Calculated properties

Ag5Cu4 (space group P-3m1), V_Cu^× center (next to 3 Ag and 9 Cu), periodic cell with 36 atoms
functional: DFT-r2SCAN
density of states within about 0.4 eV of the Fermi level: 0.278 states/eV per atom

Y2VIr3 (space group R-3m), Y_Ir^× center, periodic cell with 24 atoms
functional: optB86b-vdW
density of states within about 0.4 eV of the Fermi level: 0.648 states/eV per atom